{"compound": "monoclinic HfO₂", "system": "defect pair of Ba replacing Hf and Ta replacing Hf (Ba_Hf–Ta_Hf), charge 0, spin 1/2, about C1 symmetry, nucleus: Ta with 7 O at 1.85 to 2.24 Å, part of the defect, 4.68 Å from the atom with the most spin", "method": "PBEsol on HSE06 geometries", "remark": "this charge is never the stable one", "net spin on the atom (in its Voronoi cell) [electrons]": 0.000}
{"compound": "low quartz (SiO₂)", "system": "defect pair of S replacing O and a vacancy on the Si sublattice (S_O–V_Si), charge -1, spin 1/2, about C1 symmetry, nucleus: Si with 4 O at 1.62 to 1.83 Å and 1 S at 2.26 Å, 2.26 Å from the atom with the most spin", "method": "DD-PBE0 on HSE06 geometries", "remark": "this charge is never the stable one", "net spin on the atom (in its Voronoi cell) [electrons]": 0.010}
{"compound": "4H-SiC", "system": "defect pair of Sc replacing Si and vanadium replacing Si, 4H polytype, charge +1, spin 1/2, on the quasi-cubic site of Si and the quasi-cubic site of Si, about C1 symmetry, nucleus: Sc with 5 C at 2.08 to 2.94 Å, part of the defect, 2.17 Å from the atom with the most spin", "method": "HSE", "net spin on the atom (in its Voronoi cell) [electrons]": 0.102, "net s spin on the atom (in its PAW sphere) [electrons]": 0.007, "net p spin on the atom (in its PAW sphere) [electrons]": 0.029, "net d spin on the atom (in its PAW sphere) [electrons]": 0.097}
{"compound": "HfZrO₄", "space_group": "Pc, #7", "system": "defect pair of C replacing O and Si replacing Hf (C_O–Si_Hf), polar orthorhombic phase, Hf and Zr in alternate (001) planes, charge +1, spin 1/2, on the O site with 2 Hf and 1 Zr at a mean 2.11 Å, about C1 symmetry, nucleus: Hf with 7 O at 2.09 to 2.24 Å, 3.11 Å from the atom with the most spin", "method": "HSE", "net spin on the atom (in its Voronoi cell) [electrons]": 0.008, "net s spin on the atom (in its PAW sphere) [electrons]": 0.001, "net p spin on the atom (in its PAW sphere) [electrons]": 0.001, "net d spin on the atom (in its PAW sphere) [electrons]": 0.008}
{"compound": "monoclinic ZrO₂", "space_group": "P2₁/c, #14", "system": "defect pair of La replacing Zr and a vacancy on the O sublattice (La_Zr–V_O), charge 0, spin 1/2, on the O site with 3 Zr at a mean 2.09 Å, about C1 symmetry, nucleus: Zr with 6 O at 2.07 to 2.17 Å, 3.6 Å from the atom with the most spin", "method": "DD-PBE0 on HSE06 geometries", "net spin on the atom (in its Voronoi cell) [electrons]": 0.242}
{"compound": "wurtzite GaN", "space_group": "P63mc", "system": "Mn on Ga's site next to interstitial Li, charge 0, spin 5/2, about Cs symmetry, nucleus: Mn with 4 N at 1.99 to 2.15 Å and 1 Li at 2.31 Å, part of the defect and with the most spin", "method": "DD-PBE0 on HSE06 geometries", "net spin on the atom (in its Voronoi cell) [electrons]": 4.485}